Relaxed structures from a DFT study of these cases:
- a 2-atom Nb cluster on Si(111), with one CH3 on each top Si atom
- a single Nb adatom on Si(111), with one CH3 on each top Si atom
- a 3-atom Nb cluster on Si(111), with one CH3 on each top Si atom
- a 4-atom Nb cluster on Si(111), with one CH3 on each top Si atom
- a 5-atom Nb cluster on Si(111), with one CH3 on each top Si atom
- a 6-atom Nb cluster on Si(111), with one CH3 on each top Si atom

They can include metastable forms and reference structures, such as a clean host or a free molecule. Learned potentials proposed many of the starting structures, and made any amorphous part.

A slab (C9H36Nb3Si54, net moment 1 μB), relaxed in r2SCAN+rVV10 with the first 27 atoms held:
102
Lattice="11.531 0 0 -5.7655 9.9861 0 0 0 29.4" pbc="T T F"
H 1.919 1.111 2
H 5.762 1.111 2
H 9.606 1.111 2
H -0.003 4.44 2
H 3.841 4.44 2
H 7.684 4.44 2
H -1.925 7.769 2
H 1.919 7.769 2
H 5.762 7.769 2
Si 1.919 1.111 3.496
Si 5.762 1.111 3.496
Si 9.606 1.111 3.496
Si -0.003 4.44 3.496
Si 3.841 4.44 3.496
Si 7.684 4.44 3.496
Si -1.925 7.769 3.496
Si 1.919 7.769 3.496
Si 5.762 7.769 3.496
Si 3.841 0.002 4.28
Si 7.684 0.002 4.28
Si 11.528 0.002 4.28
Si 1.919 3.33 4.28
Si 5.762 3.33 4.28
Si 9.606 3.33 4.28
Si -0.003 6.659 4.28
Si 3.841 6.659 4.28
Si 7.684 6.659 4.28
Si -0.002 0.005 6.625
Si 3.842 0.002 6.629
Si 7.685 0.001 6.629
Si -1.922 3.328 6.625
Si 1.917 3.329 6.625
Si 5.764 3.33 6.628
Si -0.003 6.659 6.629
Si 3.841 6.658 6.628
Si 7.684 6.66 6.628
Si -0.002 2.221 7.418
Si 3.839 2.223 7.407
Si 7.688 2.221 7.408
Si -1.925 5.546 7.407
Si 1.918 5.546 7.408
Si 5.763 5.549 7.413
Si -3.848 8.881 7.408
Si -0.002 8.878 7.419
Si 3.845 8.879 7.407
Si -0.002 2.22 9.771
Si 3.834 2.224 9.754
Si 7.695 2.223 9.756
Si -1.923 5.54 9.754
Si 1.918 5.539 9.755
Si 5.764 5.549 9.762
Si -3.852 8.884 9.756
Si -0.002 8.877 9.773
Si 3.849 8.882 9.753
Si 5.764 1.124 10.524
Si -1.935 7.761 10.524
Si 1.932 7.761 10.523
Si 1.922 1.112 10.561
Si 9.608 1.108 10.561
Si -0.004 4.44 10.561
Si 3.842 4.44 10.555
Si 7.684 4.439 10.555
Si 5.765 7.767 10.554
C 5.774 1.191 12.429
C -2 7.737 12.429
C 1.985 7.718 12.428
C 1.937 1.131 12.465
C 9.617 1.085 12.465
C -0.029 4.443 12.465
C 3.835 4.45 12.462
C 7.68 4.428 12.462
C 5.776 7.768 12.462
H 10.273 0.295 12.837
H 6.443 0.369 12.808
H 4.751 1.048 12.812
H 2.294 2.094 12.837
H 6.165 2.152 12.769
H -1.04 4.27 12.838
H 4.282 5.368 12.85
H -1.365 6.922 12.813
H 2.621 6.897 12.768
H 6.349 6.923 12.849
H -3.028 7.596 12.769
H 0.939 7.551 12.807
H -1.622 8.727 12.808
H 2.375 8.674 12.812
H 2.593 0.359 12.879
H 8.621 0.903 12.879
H 0.936 0.971 12.87
H 9.979 2.032 12.869
H 4.404 3.609 12.865
H 8.249 3.582 12.853
H 0.612 3.657 12.87
H 2.818 4.381 12.854
H 6.662 4.355 12.85
H 8.123 5.341 12.864
H 0.312 5.397 12.878
H 4.765 7.695 12.865
H 6.224 8.684 12.852
Nb 5.758 0.247 14.868
Nb -1.173 8.193 14.867
Nb 1.177 8.203 14.867

A slab (C9H36Nb3Si54, net moment 1 μB), relaxed in r2SCAN+rVV10 with the first 27 atoms held:
102
Lattice="11.531 0 0 -5.7655 9.9861 0 0 0 29.4" pbc="T T F"
H 1.919 1.111 2
H 5.762 1.111 2
H 9.606 1.111 2
H -0.003 4.44 2
H 3.841 4.44 2
H 7.684 4.44 2
H -1.925 7.769 2
H 1.919 7.769 2
H 5.762 7.769 2
Si 1.919 1.111 3.496
Si 5.762 1.111 3.496
Si 9.606 1.111 3.496
Si -0.003 4.44 3.496
Si 3.841 4.44 3.496
Si 7.684 4.44 3.496
Si -1.925 7.769 3.496
Si 1.919 7.769 3.496
Si 5.762 7.769 3.496
Si 3.841 0.002 4.28
Si 7.684 0.002 4.28
Si 11.528 0.002 4.28
Si 1.919 3.33 4.28
Si 5.762 3.33 4.28
Si 9.606 3.33 4.28
Si -0.003 6.659 4.28
Si 3.841 6.659 4.28
Si 7.684 6.659 4.28
Si 3.839 0.004 6.632
Si 11.527 0.004 6.626
Si -1.923 3.334 6.617
Si 1.931 3.33 6.632
Si 5.76 3.323 6.633
Si -3.844 6.656 6.62
Si -0.002 6.655 6.62
Si 3.846 6.661 6.627
Si 1.92 9.983 6.626
Si -0.002 2.228 7.394
Si 7.693 2.218 7.396
Si -1.923 5.549 7.406
Si 5.769 5.546 7.403
Si 1.922 5.553 7.404
Si -3.849 8.873 7.401
Si -0.006 8.87 7.4
Si 3.843 8.879 7.416
Si 3.844 2.215 7.452
Si -0.013 2.236 9.733
Si 7.701 2.228 9.737
Si 1.918 5.556 9.749
Si 5.779 5.551 9.747
Si -3.849 8.859 9.744
Si -0.004 8.856 9.743
Si 3.842 2.215 9.835
Si -1.921 5.549 9.752
Si 3.843 8.881 9.768
Si 1.883 1.092 10.517
Si 5.8 1.086 10.515
Si 0.003 4.449 10.548
Si 7.694 4.434 10.548
Si 3.849 4.468 10.536
Si -1.931 7.762 10.55
Si 9.617 1.118 10.552
Si 1.921 7.772 10.556
Si 5.761 7.761 10.555
C 1.687 1.026 12.407
C 6.02 1 12.399
C 7.74 4.381 12.447
C 0.017 4.518 12.448
C 3.851 4.6 12.43
C -2.006 7.738 12.447
C 9.701 1.158 12.46
C 5.749 7.705 12.463
C 1.877 7.814 12.463
H 6.98 0.539 12.627
H 0.684 0.692 12.671
H 3.981 5.636 12.749
H 10.148 0.242 12.85
H 10.312 1.997 12.799
H 8.442 3.616 12.785
H 0.33 5.51 12.78
H 6.237 6.799 12.827
H -3.011 7.468 12.777
H 4.726 7.706 12.845
H 0.85 7.868 12.829
H 2.408 8.689 12.845
H 2.364 0.309 12.924
H 5.303 0.34 12.949
H 8.722 1.267 12.925
H 1.727 2.019 12.916
H 6.084 1.986 12.909
H 0.711 3.799 12.888
H 4.694 4.065 12.916
H 6.768 4.141 12.882
H -0.972 4.326 12.866
H 2.909 4.254 12.884
H 8.065 5.335 12.866
H 2.34 6.929 12.9
H -1.312 7.012 12.872
H 6.268 8.559 12.9
H -1.782 8.714 12.89
Nb 3.861 1.93 13.418
Nb 3.951 0.789 15.616
Nb 3.851 2.954 15.606

A slab (C9H36Nb3Si54, net moment 1 μB), relaxed in r2SCAN+rVV10 with the first 27 atoms held:
102
Lattice="11.531 0 0 -5.7655 9.9861 0 0 0 29.4" pbc="T T F"
H 1.919 1.111 2
H 5.762 1.111 2
H 9.606 1.111 2
H -0.003 4.44 2
H 3.841 4.44 2
H 7.684 4.44 2
H -1.925 7.769 2
H 1.919 7.769 2
H 5.762 7.769 2
Si 1.919 1.111 3.496
Si 5.762 1.111 3.496
Si 9.606 1.111 3.496
Si -0.003 4.44 3.496
Si 3.841 4.44 3.496
Si 7.684 4.44 3.496
Si -1.925 7.769 3.496
Si 1.919 7.769 3.496
Si 5.762 7.769 3.496
Si 3.841 0.002 4.28
Si 7.684 0.002 4.28
Si 11.528 0.002 4.28
Si 1.919 3.33 4.28
Si 5.762 3.33 4.28
Si 9.606 3.33 4.28
Si -0.003 6.659 4.28
Si 3.841 6.659 4.28
Si 7.684 6.659 4.28
Si 3.837 0.006 6.634
Si 11.525 0.005 6.628
Si -1.925 3.336 6.619
Si 1.929 3.331 6.634
Si 5.759 3.325 6.635
Si -0.004 6.656 6.622
Si 3.844 6.662 6.629
Si 7.685 6.658 6.623
Si 1.918 9.984 6.628
Si -0.004 2.231 7.397
Si 7.691 2.221 7.399
Si 5.766 5.547 7.408
Si -1.926 5.551 7.408
Si 1.92 5.555 7.408
Si -3.852 8.876 7.405
Si -0.008 8.872 7.402
Si 3.84 8.881 7.419
Si 3.842 2.217 7.455
Si -0.015 2.237 9.738
Si 7.699 2.23 9.741
Si -3.852 8.863 9.75
Si -0.007 8.858 9.745
Si 3.841 2.218 9.839
Si -1.925 5.551 9.755
Si 1.914 5.559 9.754
Si 5.774 5.554 9.754
Si 3.84 8.883 9.772
Si 1.882 1.096 10.524
Si 5.798 1.087 10.519
Si 3.844 4.471 10.543
Si 9.614 1.12 10.556
Si 7.69 4.437 10.553
Si -0.002 4.451 10.553
Si -1.934 7.765 10.552
Si 1.916 7.775 10.561
Si 5.758 7.765 10.561
C 6.014 0.995 12.405
C 1.69 1.051 12.416
C 3.838 4.601 12.438
C -2.013 7.743 12.449
C 9.694 1.161 12.465
C 7.732 4.386 12.454
C 0 4.524 12.454
C 5.742 7.715 12.468
C 1.868 7.82 12.469
H 6.967 0.521 12.638
H 0.687 0.725 12.69
H 10.298 2.003 12.807
H 8.424 3.615 12.797
H 0.321 5.512 12.787
H 3.943 5.637 12.763
H 6.231 6.812 12.839
H -3.018 7.468 12.775
H 4.717 7.713 12.845
H 0.841 7.892 12.831
H 10.144 0.247 12.856
H 2.365 0.342 12.949
H 8.711 1.264 12.924
H 6.087 1.98 12.915
H 1.741 2.054 12.9
H 0.68 3.797 12.903
H 4.691 4.08 12.92
H 2.903 4.233 12.89
H 6.754 4.155 12.883
H -0.996 4.343 12.86
H 8.061 5.337 12.872
H 2.314 6.927 12.908
H -1.316 7.023 12.879
H 6.255 8.573 12.904
H -1.799 8.723 12.89
H 2.413 8.685 12.852
H 5.289 0.341 12.95
Nb 3.876 1.932 13.45
Nb 3.865 0.759 15.622
Nb 3.94 2.918 15.672

A slab (C9H36Nb3Si54), relaxed in r2SCAN+rVV10 with the first 27 atoms held:
102
Lattice="11.531 0 0 -5.7655 9.9861 0 0 0 29.4" pbc="T T F"
H 1.919 1.111 2
H 5.762 1.111 2
H 9.606 1.111 2
H -0.003 4.44 2
H 3.841 4.44 2
H 7.684 4.44 2
H -1.925 7.769 2
H 1.919 7.769 2
H 5.762 7.769 2
Si 1.919 1.111 3.496
Si 5.762 1.111 3.496
Si 9.606 1.111 3.496
Si -0.003 4.44 3.496
Si 3.841 4.44 3.496
Si 7.684 4.44 3.496
Si -1.925 7.769 3.496
Si 1.919 7.769 3.496
Si 5.762 7.769 3.496
Si 3.841 0.002 4.28
Si 7.684 0.002 4.28
Si 11.528 0.002 4.28
Si 1.919 3.33 4.28
Si 5.762 3.33 4.28
Si 9.606 3.33 4.28
Si -0.003 6.659 4.28
Si 3.841 6.659 4.28
Si 7.684 6.659 4.28
Si 0.007 0.017 6.643
Si 1.927 3.339 6.62
Si 5.78 3.328 6.583
Si -1.922 3.352 6.635
Si -0.028 6.658 6.614
Si 3.839 6.685 6.634
Si -1.926 9.944 6.607
Si 7.739 0.029 6.651
Si 7.656 6.635 6.683
Si 3.868 2.185 7.299
Si 0.039 8.885 7.347
Si 0.003 2.243 7.425
Si 7.686 2.261 7.443
Si 1.902 5.577 7.382
Si -3.855 8.869 7.439
Si 5.681 5.489 7.504
Si -1.927 5.559 7.474
Si 3.883 8.889 7.502
Si 4.354 4.721 9.444
Si 3.888 2.319 9.604
Si 2.013 5.561 9.717
Si 0.015 8.9 9.675
Si 0.011 2.285 9.782
Si 7.698 2.593 9.797
Si -1.922 5.552 9.843
Si -3.778 8.948 9.789
Si 3.942 8.96 9.895
Nb 6.966 5.278 10.004
Si 5.886 1.152 10.414
Si 1.986 1.252 10.536
Si -1.859 7.8 10.54
Si 1.958 7.871 10.515
Si 9.555 1.289 10.607
Si 0.062 4.505 10.576
Si 5.995 7.843 10.975
Nb 5.548 3.59 11.306
Nb 3.985 6.307 11.301
C 5.879 1.133 12.351
C 2.203 1.522 12.411
C 2.036 7.733 12.428
C -1.711 7.881 12.438
H 5.778 9.888 12.374
C 9.499 1.46 12.513
C 0.085 4.521 12.473
Si 6.525 5.718 12.456
H 2.667 2.503 12.552
C 6.073 8.867 12.606
H 5.029 0.565 12.727
H 6.802 0.646 12.67
H -0.713 8.204 12.732
H 8.848 2.302 12.769
H 0.016 5.544 12.845
H 1.107 7.333 12.829
H 2.864 0.776 12.855
H 10.482 1.657 12.94
H 5.863 2.089 12.933
H -0.769 3.968 12.868
H 1.006 4.082 12.863
H -1.9 6.903 12.876
H 2.803 7.045 12.907
H -2.422 8.584 12.872
H 2.224 8.713 12.867
H 9.108 0.565 12.999
H 1.262 1.502 12.959
H -4.461 8.898 13.042
Si 4.44 4.89 13.243
H 5.382 8.474 13.355
H -3.163 5.565 14.109
C 7.426 6.12 14.086
H -3.88 7.178 14.211
H 6.824 5.796 14.937
C 4.229 4.707 15.117
H 3.294 4.179 15.323
H 5.043 4.128 15.557
H 4.182 5.679 15.612

A slab (C9H36Nb3Si54, net moment 1 μB), relaxed in PBEsol with the first 27 atoms held:
102
Lattice="11.531 0 0 -5.7655 9.9861 0 0 0 29.4" pbc="T T F"
H 1.919 1.111 2
H 5.762 1.111 2
H 9.606 1.111 2
H -0.003 4.44 2
H 3.841 4.44 2
H 7.684 4.44 2
H -1.925 7.769 2
H 1.919 7.769 2
H 5.762 7.769 2
Si 1.919 1.111 3.496
Si 5.762 1.111 3.496
Si 9.606 1.111 3.496
Si -0.003 4.44 3.496
Si 3.841 4.44 3.496
Si 7.684 4.44 3.496
Si -1.925 7.769 3.496
Si 1.919 7.769 3.496
Si 5.762 7.769 3.496
Si 3.841 0.002 4.28
Si 7.684 0.002 4.28
Si 11.528 0.002 4.28
Si 1.919 3.33 4.28
Si 5.762 3.33 4.28
Si 9.606 3.33 4.28
Si -0.003 6.659 4.28
Si 3.841 6.659 4.28
Si 7.684 6.659 4.28
Si -0.003 0.005 6.623
Si 3.841 0.003 6.626
Si 7.685 0.001 6.626
Si -1.922 3.328 6.623
Si 1.916 3.329 6.623
Si 5.763 3.33 6.626
Si -0.004 6.659 6.626
Si 3.84 6.658 6.625
Si 7.684 6.66 6.625
Si -0.003 2.221 7.414
Si 3.838 2.223 7.402
Si 7.688 2.221 7.404
Si -1.926 5.546 7.402
Si 1.917 5.547 7.403
Si 5.762 5.55 7.405
Si -3.848 8.881 7.403
Si -0.003 8.878 7.409
Si 3.844 8.879 7.402
Si 3.832 2.224 9.748
Si -1.924 5.541 9.748
Si 3.847 8.883 9.748
Si -0.003 2.221 9.766
Si 7.693 2.222 9.751
Si 1.915 5.541 9.75
Si 5.762 5.55 9.751
Si -3.853 8.886 9.75
Si -0.003 8.878 9.758
Si 5.762 1.121 10.515
Si 3.842 4.442 10.544
Si 7.682 4.44 10.544
Si -1.933 7.764 10.515
Si 1.927 7.764 10.515
Si 5.763 7.767 10.544
Si 1.921 1.113 10.555
Si 9.606 1.109 10.555
Si -0.006 4.441 10.555
C 5.773 1.172 12.421
C -1.984 7.747 12.421
C 1.966 7.728 12.421
C 1.934 1.142 12.459
C 9.624 1.081 12.458
C -0.039 4.438 12.458
C 7.672 4.428 12.451
C 3.835 4.456 12.451
C 5.778 7.764 12.451
H 6.48 0.348 12.788
H 10.332 0.32 12.823
H 4.74 0.991 12.802
H 2.24 2.136 12.823
H 6.142 2.153 12.768
H 8.274 3.593 12.844
H -1.052 4.205 12.823
H 6.646 4.319 12.837
H 2.812 4.352 12.844
H 4.255 5.398 12.837
H -1.31 6.943 12.802
H 2.63 6.918 12.768
H 6.385 6.93 12.837
H 0.898 7.528 12.788
H -3.018 7.576 12.767
H 2.326 8.714 12.802
H 6.2 8.703 12.843
H -1.624 8.772 12.787
H 2.638 0.404 12.884
H 8.633 0.84 12.884
H 0.933 0.929 12.866
H 9.94 2.055 12.866
H 4.438 3.627 12.857
H 0.647 3.678 12.866
H 0.248 5.417 12.884
H 8.088 5.364 12.857
H 4.759 7.657 12.856
Nb 5.765 0.252 14.765
Nb -1.183 8.2 14.765
Nb 1.173 8.195 14.765

A slab (C9H36Nb3Si54, net moment 1 μB), relaxed in rev-vdW-DF2 with the first 27 atoms held:
102
Lattice="11.531 0 0 -5.7655 9.9861 0 0 0 29.4" pbc="T T F"
H 1.919 1.111 2
H 5.762 1.111 2
H 9.606 1.111 2
H -0.003 4.44 2
H 3.841 4.44 2
H 7.684 4.44 2
H -1.925 7.769 2
H 1.919 7.769 2
H 5.762 7.769 2
Si 1.919 1.111 3.496
Si 5.762 1.111 3.496
Si 9.606 1.111 3.496
Si -0.003 4.44 3.496
Si 3.841 4.44 3.496
Si 7.684 4.44 3.496
Si -1.925 7.769 3.496
Si 1.919 7.769 3.496
Si 5.762 7.769 3.496
Si 3.841 0.002 4.28
Si 7.684 0.002 4.28
Si 11.528 0.002 4.28
Si 1.919 3.33 4.28
Si 5.762 3.33 4.28
Si 9.606 3.33 4.28
Si -0.003 6.659 4.28
Si 3.841 6.659 4.28
Si 7.684 6.659 4.28
Si -0.003 0.005 6.634
Si 3.841 0.003 6.638
Si 7.685 0.001 6.638
Si 1.916 3.33 6.634
Si 5.763 3.331 6.637
Si 9.608 3.329 6.634
Si -0.004 6.659 6.638
Si 3.84 6.658 6.637
Si 7.684 6.66 6.637
Si -0.003 2.221 7.435
Si 3.838 2.224 7.425
Si 7.687 2.221 7.427
Si -1.926 5.547 7.425
Si 1.917 5.547 7.426
Si 5.762 5.55 7.43
Si -3.848 8.881 7.426
Si -0.003 8.878 7.433
Si 3.844 8.879 7.425
Si -0.004 2.221 9.795
Si 3.832 2.225 9.781
Si 7.692 2.223 9.784
Si -1.925 5.541 9.781
Si 1.915 5.542 9.783
Si 5.762 5.55 9.788
Si -3.853 8.885 9.784
Si -0.004 8.879 9.793
Si 3.847 8.883 9.781
Si 1.919 1.113 10.592
Si 5.761 1.12 10.556
Si 9.606 1.109 10.592
Si -0.006 4.441 10.592
Si 3.84 4.442 10.586
Si 7.682 4.44 10.586
Si -1.932 7.764 10.556
Si 1.926 7.766 10.556
Si 5.763 7.768 10.586
C 1.932 1.132 12.506
C 9.616 1.088 12.506
C 5.767 1.18 12.472
C -0.029 4.442 12.505
C 7.677 4.428 12.504
C 3.833 4.451 12.504
C -1.989 7.739 12.472
C 1.975 7.729 12.472
C 5.774 7.769 12.503
H 6.142 2.155 12.814
H 2.632 6.916 12.813
H -3.021 7.577 12.813
H 10.296 0.311 12.882
H 2.611 0.372 12.921
H 6.454 0.366 12.857
H 0.929 0.943 12.913
H 8.618 0.88 12.921
H 4.739 1.018 12.855
H 2.265 2.11 12.882
H 9.954 2.052 12.913
H 4.424 3.617 12.909
H 8.269 3.589 12.896
H 0.637 3.668 12.912
H -1.042 4.242 12.882
H 6.652 4.332 12.894
H 2.809 4.359 12.897
H 0.289 5.411 12.921
H 4.263 5.386 12.894
H 8.103 5.358 12.909
H -1.334 6.93 12.855
H 6.37 6.93 12.894
H 0.927 7.543 12.857
H 4.756 7.673 12.909
H -1.627 8.741 12.856
H 2.35 8.7 12.855
H 6.205 8.702 12.896
Nb 5.762 0.256 14.932
Nb -1.186 8.196 14.931
Nb 1.177 8.195 14.931

A slab (C9H36Nb3Si54, net moment 1 μB), relaxed in PBEsol with the first 27 atoms held:
102
Lattice="11.531 0 0 -5.7655 9.9861 0 0 0 29.4" pbc="T T F"
H 1.919 1.111 2
H 5.762 1.111 2
H 9.606 1.111 2
H -0.003 4.44 2
H 3.841 4.44 2
H 7.684 4.44 2
H -1.925 7.769 2
H 1.919 7.769 2
H 5.762 7.769 2
Si 1.919 1.111 3.496
Si 5.762 1.111 3.496
Si 9.606 1.111 3.496
Si -0.003 4.44 3.496
Si 3.841 4.44 3.496
Si 7.684 4.44 3.496
Si -1.925 7.769 3.496
Si 1.919 7.769 3.496
Si 5.762 7.769 3.496
Si 3.841 0.002 4.28
Si 7.684 0.002 4.28
Si 11.528 0.002 4.28
Si 1.919 3.33 4.28
Si 5.762 3.33 4.28
Si 9.606 3.33 4.28
Si -0.003 6.659 4.28
Si 3.841 6.659 4.28
Si 7.684 6.659 4.28
Si 3.837 0.004 6.631
Si 11.525 0.005 6.624
Si -1.926 3.336 6.614
Si 1.93 3.33 6.631
Si 5.757 3.323 6.632
Si -0.005 6.655 6.621
Si 3.844 6.661 6.625
Si 7.684 6.658 6.621
Si 1.916 9.983 6.625
Si -0.005 2.231 7.386
Si 7.691 2.22 7.389
Si -1.927 5.55 7.403
Si 5.766 5.546 7.401
Si 1.92 5.553 7.401
Si -3.852 8.876 7.402
Si -0.009 8.872 7.401
Si 3.84 8.88 7.408
Si 3.842 2.214 7.451
Si -0.021 2.238 9.724
Si 7.697 2.231 9.729
Si -1.927 5.549 9.748
Si 1.913 5.557 9.746
Si 5.774 5.553 9.745
Si -3.851 8.86 9.747
Si -0.011 8.854 9.745
Si 3.837 2.216 9.834
Si 3.838 8.881 9.756
Si 1.876 1.095 10.512
Si 5.795 1.086 10.51
Si 9.61 1.117 10.537
Si -0.003 4.449 10.541
Si 7.688 4.436 10.543
Si 3.844 4.468 10.531
Si -1.935 7.761 10.549
Si 1.918 7.772 10.548
Si 5.754 7.765 10.546
C 6.018 1.031 12.396
C 1.686 1.081 12.405
C 9.694 1.151 12.446
C 7.721 4.383 12.443
C 0.003 4.519 12.442
C 3.839 4.55 12.428
C -2.01 7.73 12.444
C 5.737 7.722 12.452
C 1.891 7.806 12.454
H 6.977 0.551 12.642
H 0.672 0.766 12.697
H 10.189 0.245 12.831
H 10.268 2.025 12.791
H 8.449 3.633 12.789
H 0.274 5.533 12.774
H 3.992 5.578 12.796
H 6.288 6.846 12.829
H -3.011 7.406 12.773
H 4.704 7.657 12.83
H 0.857 7.795 12.834
H 2.378 8.717 12.837
H 8.7 1.208 12.912
H 6.101 2.035 12.898
H 1.739 2.099 12.903
H 0.732 3.824 12.89
H 4.676 3.97 12.914
H 6.741 4.112 12.869
H 2.881 4.198 12.87
H -0.99 4.283 12.856
H 8.014 5.356 12.866
H 2.417 6.938 12.88
H -1.273 7.036 12.874
H 6.2 8.622 12.884
H -1.841 8.735 12.889
H 2.353 0.356 12.992
H 5.306 0.369 13.03
Nb 3.864 1.826 13.183
Nb 3.927 0.561 15.326
Nb 3.884 2.729 15.438

A slab (C9H36Nb3Si54, net moment 1 μB), relaxed in rev-vdW-DF2 with the first 27 atoms held:
102
Lattice="11.531 0 0 -5.7655 9.9861 0 0 0 29.4" pbc="T T F"
H 1.919 1.111 2
H 5.762 1.111 2
H 9.606 1.111 2
H -0.003 4.44 2
H 3.841 4.44 2
H 7.684 4.44 2
H -1.925 7.769 2
H 1.919 7.769 2
H 5.762 7.769 2
Si 1.919 1.111 3.496
Si 5.762 1.111 3.496
Si 9.606 1.111 3.496
Si -0.003 4.44 3.496
Si 3.841 4.44 3.496
Si 7.684 4.44 3.496
Si -1.925 7.769 3.496
Si 1.919 7.769 3.496
Si 5.762 7.769 3.496
Si 3.841 0.002 4.28
Si 7.684 0.002 4.28
Si 11.528 0.002 4.28
Si 1.919 3.33 4.28
Si 5.762 3.33 4.28
Si 9.606 3.33 4.28
Si -0.003 6.659 4.28
Si 3.841 6.659 4.28
Si 7.684 6.659 4.28
Si 3.838 0.005 6.642
Si 11.526 0.003 6.636
Si -1.924 3.333 6.626
Si 1.932 3.329 6.643
Si 5.758 3.323 6.644
Si -0.003 6.654 6.631
Si 3.845 6.661 6.637
Si 7.685 6.656 6.632
Si 1.918 9.982 6.636
Si -0.002 2.229 7.41
Si 7.692 2.219 7.413
Si -1.925 5.547 7.424
Si 5.767 5.546 7.424
Si 1.921 5.553 7.425
Si -3.851 8.874 7.422
Si -0.008 8.87 7.42
Si 3.841 8.879 7.435
Si 3.843 2.214 7.478
Si -0.014 2.236 9.758
Si 7.698 2.227 9.763
Si -1.926 5.545 9.778
Si 1.916 5.556 9.779
Si 5.772 5.55 9.779
Si -3.852 8.86 9.775
Si -0.007 8.854 9.772
Si 3.84 8.88 9.796
Si 3.841 2.216 9.873
Si 1.881 1.093 10.556
Si 5.798 1.083 10.552
Si 9.615 1.119 10.582
Si 0 4.448 10.579
Si 7.688 4.433 10.581
Si 3.844 4.468 10.58
Si -1.934 7.758 10.579
Si 1.917 7.771 10.59
Si 5.758 7.761 10.59
C 6.049 0.99 12.447
C 1.677 1.045 12.46
C 9.707 1.163 12.502
C 7.723 4.376 12.491
C 0.013 4.511 12.491
C 3.846 4.583 12.484
C -2.009 7.724 12.483
C 5.748 7.718 12.507
C 1.877 7.811 12.508
H 7.043 0.573 12.655
H 0.654 0.758 12.731
H 10.33 2.004 12.838
H 8.447 3.625 12.838
H 0.303 5.515 12.831
H 3.985 5.619 12.825
H -3.011 7.417 12.816
H 10.149 0.236 12.896
H 0.731 3.8 12.926
H 4.684 4.013 12.947
H 6.744 4.109 12.914
H 2.901 4.223 12.931
H -0.978 4.287 12.91
H 8.018 5.345 12.918
H 6.265 6.823 12.882
H 2.363 6.928 12.943
H -1.283 7.019 12.913
H 4.718 7.693 12.891
H 0.842 7.843 12.881
H 6.245 8.597 12.939
H -1.82 8.718 12.93
H 2.395 8.702 12.893
H 2.315 0.285 12.996
H 5.384 0.271 13.02
H 8.725 1.285 12.975
H 1.771 2.046 12.964
H 6.078 1.98 12.974
Nb 3.888 1.734 13.466
Nb 3.936 0.464 15.586
Nb 3.901 2.654 15.72

A slab (C9H36Nb4Si54, net moment 2 μB), relaxed in r2SCAN+rVV10 with the first 27 atoms held:
103
Lattice="11.531 0 0 -5.7655 9.9861 0 0 0 29.4" pbc="T T F"
H 1.919 1.111 2
H 5.762 1.111 2
H 9.606 1.111 2
H -0.003 4.44 2
H 3.841 4.44 2
H 7.684 4.44 2
H -1.925 7.769 2
H 1.919 7.769 2
H 5.762 7.769 2
Si 1.919 1.111 3.496
Si 5.762 1.111 3.496
Si 9.606 1.111 3.496
Si -0.003 4.44 3.496
Si 3.841 4.44 3.496
Si 7.684 4.44 3.496
Si -1.925 7.769 3.496
Si 1.919 7.769 3.496
Si 5.762 7.769 3.496
Si 3.841 0.002 4.28
Si 7.684 0.002 4.28
Si 11.528 0.002 4.28
Si 1.919 3.33 4.28
Si 5.762 3.33 4.28
Si 9.606 3.33 4.28
Si -0.003 6.659 4.28
Si 3.841 6.659 4.28
Si 7.684 6.659 4.28
Si 3.837 0.001 6.632
Si 7.682 0.004 6.634
Si 11.525 0.003 6.633
Si 1.916 3.332 6.635
Si 5.762 3.33 6.633
Si 9.603 3.33 6.633
Si -0.005 6.662 6.634
Si 3.839 6.662 6.634
Si 7.679 6.659 6.628
Si -0.008 2.223 7.428
Si 3.837 2.222 7.422
Si 7.681 2.223 7.431
Si -1.933 5.554 7.417
Si 1.915 5.554 7.426
Si 5.758 5.551 7.425
Si -3.854 8.876 7.42
Si -0.009 8.883 7.427
Si 3.836 8.882 7.43
Si -0.006 2.216 9.783
Si 3.839 2.214 9.773
Si 7.683 2.224 9.786
Si -1.941 5.561 9.767
Si 1.919 5.565 9.782
Si 5.765 5.557 9.779
Si -3.854 8.875 9.77
Si -0.007 8.887 9.78
Si 3.839 8.888 9.784
Si -0.018 4.451 10.538
Si 1.916 1.103 10.565
Si 5.758 1.118 10.587
Si 9.601 1.119 10.594
Si 3.84 4.437 10.552
Si 7.679 4.442 10.585
Si -1.932 7.777 10.576
Si 1.912 7.785 10.583
Si 5.753 7.774 10.585
C -0.086 4.5 12.45
C 1.913 1.057 12.462
C 5.745 1.127 12.492
C 9.604 1.116 12.5
C 3.847 4.429 12.47
C 7.682 4.447 12.49
C -1.949 7.78 12.483
C 1.886 7.797 12.488
C 5.735 7.754 12.49
H 2.541 0.245 12.834
H 2.799 4.266 12.806
H -1.12 4.414 12.791
H 4.213 5.391 12.84
H 0.349 5.454 12.779
H 6.324 0.292 12.892
H 10.181 0.273 12.887
H 0.906 0.905 12.853
H 4.727 1.049 12.881
H 8.59 1.038 12.896
H 2.276 1.993 12.9
H 6.179 2.048 12.884
H 10.049 2.03 12.904
H 4.48 3.624 12.851
H 8.29 3.633 12.889
H 0.5 3.654 12.861
H 6.672 4.329 12.887
H 8.081 5.385 12.88
H 2.429 6.948 12.913
H 6.331 6.927 12.879
H -1.355 6.957 12.884
H 4.717 7.642 12.868
H -2.965 7.678 12.867
H 0.862 7.746 12.865
H -1.535 8.711 12.874
H 2.338 8.709 12.882
H 6.141 8.68 12.902
Nb 0.628 4.456 15.04
Nb 2.949 4.5 15.06
Nb 2.123 2.486 15.9
Nb -0.136 2.473 16.007
